- AgPN2 [I-42d], under 4 GPa pressure: ωB97X computed E_g 8.64 eV
- VInO4 [I41/a]: AM05+U computed E_g 1.78 eV
- SnO2 [Pbca], (001)-plane biaxial strain: +1%: PBEsol computed E_g 0.72 eV [measured: SnO2 (phase not stated): band gap 3.5 eV (approximate value, undoped n-type)]
- SnNb4C2P [P-6m2]: HISS computed E_g 0.00 eV
- SO2 [P212121], shear strain of +3% between the [001] and [010] directions: TPSSh computed E_g 3.98 eV
- hcp Lu, (11-20)-plane biaxial strain: +2%: MS2 computed E_g 0.00 eV [measured: unstrained Lu (P63/mmc): band gap 0 eV (a metal, no gap)]
- SnCu3 [P63/mmc], shear strain of +0.75% between the [1-100] and [11-20] directions: r2SCAN+rVV10 computed E_g 0.00 eV [measured: unstrained SnCu3 (phase not stated): band gap 0 eV (a metal, no gap)]
- Pb2Ta2CGe3 [Pmm2]: optB86b-vdW computed E_g 0.00 eV
- AuYSi [P-62m]: HSE06 computed E_g 0.00 eV
- BiSc2Sb5S12 [P1]: evGW@r2SCAN computed E_g 2.88 eV
- SnWS2Se2 [P-3m1], at the lattice parameters of VSnS2Se2: PBEsol+SOC computed E_g 0.00 eV
- Cd4AsP7 [P2]: GLLB-SC computed E_g 1.05 eV